Simulation summary

With PBEsol, we obtain for a Mg-for-Cr substitution (Mg_Cr) (site 1 of 2) in ScVCr2O6 in R3, rhombohedral (1 in every 8 substituted) a substitutional energy of -1.97 eV.